compound  symmetry  case  functional  remark  result
Ti2NiAl3  R-3m  on the lattice of Hf2NiAl3  HSE06 hybrid DFT  -  average DOS within approximately ±0.2 eV of the Fermi level 0.344 states/eV per atom; spin polarisation near the Fermi level -35.83 %; isotropic shear modulus μ (Hill approximation) 72.20 GPa; Hill-averaged Young's modulus 170.2 GPa; C$_{11}$ 190.6 GPa; C$_{12}$ 41.10 GPa
tetragonal Zn$_4$NiMnGa$_2$  P4/mmm  -  r2SCAN meta-GGA  not the ground state  volume per atom 14.2 A^3/atom
monoclinic ordered Pb$_3$Zn$_2$SeTe$_{0.5}$S$_{3.5}$  Pm  -  PET-OMat-S (machine-learned potential)  -  bulk modulus B 41 GPa
tetragonal La$_2$RhIn$_4$Si$_2$  I4/mmm  -  r2SCAN meta-GGA  -  C$_{33}$ 154.3 GPa; C$_{44}$ 41.25 GPa; isotropic Poisson ratio (VRH) 0.255; polycrystalline longitudinal elastic wave velocity v$_l$ 4.397 km/s; transverse sound velocity v$_t$ of the polycrystalline aggregate 2.520 km/s; Θ$_D$ (elastic) 289.1 K
Mg2B3  C2/m  -  r2SCAN meta-GGA  doubtful: the cell's symmetry or starting geometry may have kept it from a lower structure  average first-shell bond length around the B site 1.556 angstrom
tetragonal NaMnSb$_2$  P4/nmm  -  DFT-LDA  doubtful: it relaxed to a cell whose proportions differ from the given one's by over 8%  average DOS within approximately ±0.2 eV of the Fermi level 0.658 states/eV per atom; maximum local spin moment 2.981 Bohr magnetons
triclinic Ag$_2$CuPO$_4$  P1  -  DFT (PBEsol)  -  conduction-band effective mass 1.06 m_0
orthorhombic Lu$_3$ZrAs$_4$  Cmmm  -  r2SCAN meta-GGA  -  Θ$_D$ (elastic) 329.9 K